crystal  system  theory  remark  result
amorphous In-Ga-Zn oxide (In:Ga:Zn = 1:1:2)  Zn atom (neighbours O at 1.94, 1.94 and 2.03 Å; H at 1.76 Å; nearest metal In at 3.08 Å; 1.76 Å from the defect) at an O vacancy holding two H (charge +2; as one H on metal and a hydroxyl; the missing O was bonded to 2 In and 2 Zn; nearest metals Zn at 1.9 Å, In at 2.2 Å, In at 2.5 Å, Zn at 2.6 Å and Ga at 3.3 Å)  LAK ΔSCF on r2SCAN geometries  not checked against measurements; a learned potential made the glass; without the cell's charged background, about 0.2 eV higher per unit of positive charge  zinc 2p core-level binding energy minus its mean value in the film without defects 0.36 eV
amorphous phase of In-Ga-Zn-O with 3:2:1 cation stoichiometry  Zn atom (neighbours O at 1.92, 1.95, 2.03, 2.05 and 2.37 Å; nearest metal Ga at 2.88 Å), defect-free, quenched sample 8  HSE06 ΔSCF on r2SCAN geometries  not checked against measurements; a learned potential made the glass  zinc 2p core-level binding energy minus its mean value in the film without defects -0.12 eV
amorphous oxide of Ga and Zn in the atomic ratio 5:1  Zn atom (neighbours O at 1.93, 1.93, 2.06 and 2.15 Å; nearest metal Ga at 3.09 Å; 2.27 Å from the defect) at an O vacancy (charge +2; the missing O was bonded to 3 Ga and 1 Zn; nearest metals Zn at 2.3 Å, Ga at 2.4 Å, Ga at 2.5 Å, Ga at 2.6 Å and Ga at 3.2 Å)  r2SCAN ΔSCF  not checked against measurements; a learned potential made the glass; includes a lasting rearrangement of the glass; without the cell's charged background, about 0.2 eV higher per unit of positive charge  zinc 2p core-level binding energy minus its mean value in the film without defects 0.56 eV
amorphous phase of In-Ga-Zn-O with 5:1:6 cation stoichiometry  metal with a share of the trapped electrons at interstitial H (charge -1; with two electrons trapped on metals)  HSE06 ΔSCF on r2SCAN geometries  not checked against measurements; a learned potential made the glass; without the cell's charged background, about 0.2 eV higher per unit of positive charge; most sites may ionize in a larger cell; some sites aren't minima in HSE06; most sites include a lasting rearrangement of the glass; most sites are probably less stable than at charge +1  ΔE_B(Zn 2p) relative to the Zn average in the defect-free film (mean of 12 sites where the atom is Zn) -0.18 eV; min. ΔBE(Zn 2p) (12 Zn sites, vs. mean Zn BE of the defect-free film) -0.59 eV; maximum ΔE_B(Zn 2p) over 12 Zn-occupied sites, referenced to the mean for Zn in the defect-free film 0.33 eV